First-principles data

the gas-phase dissociative ionization e⁻ + GeF4(SMe2) → GeF4⁺ + Me2S + 2 e⁻ by r2SCAN-D4//ωB97X-D3(BJ) (remark: not checked against measurements) => thermochemical threshold E_th(0 K) 14.88 eV
the gas-phase dissociative ionization e⁻ + Si(vinyl)Cl3 → SiCl3 + C2H3⁺ + 2 e⁻ by B2GP-PLYP-D3(BJ)//ωB97X-D3(BJ) (remark: not checked against measurements) => thermochemical threshold E_th(0 K) 12.85 eV